Calculations on Si on Al's site next to Zr on Al's site in alpha-Al2O3 (R-3c) (charge -1, spin 1/2, about C1 symmetry, nucleus: O with 1 Si at 1.75 Å and 3 Al at 1.87 to 2.13 Å, 3.58 Å from the atom with the most spin) with r2SCAN on HSE06 geometries (remark: this charge is never the stable one; in a test radical the isotropic part was over 25% off the all-electron value) yield an isotropic part of the ¹⁷O hyperfine tensor of -12.7 MHz and a ¹⁷O anisotropic hfi parameter (A∥ − a)/2 of -1.17 MHz.
Calculations on Ca on Hf's site next to a vacancy of O in monoclinic HfO2 (P21/c) (charge +1, spin 1/2, on the O site with 3 Hf at a mean 2.08 Å, about C1 symmetry, nucleus: O with 4 Hf at 2.14 to 2.24 Å, 2.71 Å from the atom with the most spin) with PBEsol on HSE06 geometries (remark: this charge is never the stable one) yield an isotropic part of the ¹⁷O hyperfine tensor of -1.48 MHz, a ¹⁷O anisotropic hfi parameter (A∥ − a)/2 of -3.70 MHz, an eQV_zz/h at the ¹⁷O nucleus of -0.78 MHz and a local spin population from Voronoi analysis of 0.021 electrons.
Calculations on a defect pair of a Ge substitutional on Zr and a F substitutional on O in monoclinic zirconium(IV) oxide (P2_1/c) (charge 0, spin 1/2, on the O site with 3 Zr at a mean 2.09 Å, about C1 symmetry, nucleus: O with 1 Ge at 1.89 Å and 3 Zr at 2.18 to 2.32 Å, 1.89 Å from the atom with the most spin) with hybrid DFT (HSE06) (remark: this charge is never the stable one) yield an isotropic part of the ¹⁷O hyperfine tensor of -31.4 MHz, a ¹⁷O anisotropic hfi parameter (A∥ − a)/2 of -7.47 MHz, an eQV_zz/h at the ¹⁷O nucleus of -3.71 MHz, an asymmetry of the EFG tensor of 0.23, a local spin population from Voronoi analysis of 0.046 electrons and an integrated s spin density inside the atomic PAW sphere of 0.004 electrons.
Calculations on a defect pair of a La substitutional on Zr and a C substitutional on O in ordered Hf0.5Zr0.5O2 (Pc) (polar orthorhombic phase, Hf and Zr in alternate (001) planes, charge 0, spin 1/2, on the O site with 1 Hf and 2 Zr at a mean 2.11 Å, about C1 symmetry, nucleus: O with 2 Hf at 2.05 to 2.15 Å and 1 Zr at 2.14 Å, 2.86 Å from the atom with the most spin) with hybrid DFT (HSE06) yield an isotropic part of the ¹⁷O hyperfine tensor of -9.81 MHz, a ¹⁷O anisotropic hfi parameter (A∥ − a)/2 of -3.07 MHz, an eQV_zz/h at the ¹⁷O nucleus of 2.16 MHz, an asymmetry of the EFG tensor of 0.23, a local spin population from Voronoi analysis of 0.022 electrons and an integrated s spin density inside the atomic PAW sphere of 0.001 electrons.